We ran LAK on r²SCAN geometries on an O atom (bonded to 3 In and 1 Zn at 2.01 to 2.23 Å) in a-InGaZnO₄ (low density, 5.24 g/cc) (defect-free, quenched sample 4) (remark: such values missed their lab check; a learned potential made the glass) and found that its nuclear quadrupole coupling constant C_Q of ¹⁷O is 2.75 MHz.
When an O atom (of a hydroxyl; neighbours Zn at 1.93 Å (which has 4 O), Ga at 1.99 Å (5 O); H at 0.991 Å; 0.99 Å from the defect) at interstitial H (charge -1; as a hydroxyl; nearest metals Zn at 2.3 Å, Zn at 2.3 Å, Ga at 2.5 Å, Ga at 2.8 Å and In at 3.0 Å) in amorphous In-Ga-Zn oxide (In:Ga:Zn = 1:1:2) is calculated with LAK on r²SCAN geometries (remark: such values missed their lab check; a learned potential made the glass; metals trap two of the electrons, and in HSE06 such forms are almost never as stable as charge +1), the nuclear quadrupole coupling constant C_Q of ¹⁷O is -4.64 MHz and the EFG asymmetry parameter η is 0.51.